DFT results

- trigonal Nb₂SSeTe₂ (P3m1): r2SCAN+D3(BJ) a-axis length 3.548 Å, c-axis lattice parameter 13.12 Å
- triclinic gold indium telluride AuInTe₄ (P1̄): MACE-MPA-0 (machine-learned potential) V/N 30.6 A^3/atom